We ran PET-MAD-S 1.6 (machine-learned potential) on orthorhombic Mg₃Hf₃NiPd₅ (space group Cmm2) (at 16 GPa) (remark: without LO-TO splitting) and found that its highest optical phonon frequency at Γ is 341 cm^-1. When rhombohedral In₃BSbAs₃ (space group R3m) is calculated with PET-OMat-S (machine-learned potential) (remark: without LO-TO splitting), the highest optical phonon frequency at Γ is 566 cm^-1. When AlAsO4 (space group P3121) is calculated with r2SCAN+D4 (remark: without LO-TO splitting), the highest optical phonon frequency at Γ is 1028 cm^-1. When HfVSi2O7 (space group C2) is calculated with CHGNet 0.3.0 (machine-learned potential) (remark: without LO-TO splitting), the highest optical phonon frequency at Γ is 1019 cm^-1. When tetragonal ordered Cs₀.₂₅Rb₀.₅K₀.₂₅H (space group P4/mmm) (biaxially strained by -4.5% in the (001) plane, cell otherwise fixed) is calculated with PET-OMat-S (machine-learned potential) (remark: without LO-TO splitting), the highest optical phonon frequency at Γ is 723 cm^-1. When trigonal SiGe₄C (space group P3m1) (under uniaxial strain of +0.75% in the [11̄00] direction) is calculated with LDA (remark: without LO-TO splitting), the highest optical phonon frequency at Γ is 652 cm^-1. When orthorhombic CuSi₂P₃ (space group Imm2) ((100) biaxial strain, ε = -1%) is calculated with r2SCAN (remark: without LO-TO splitting), the highest optical phonon frequency at Γ is 539 cm^-1. We ran HSE06 on cubic Sc₃Ga (space group Pm3̄m) (remark: without LO-TO splitting) and found that its highest optical phonon frequency at Γ is 266 cm^-1.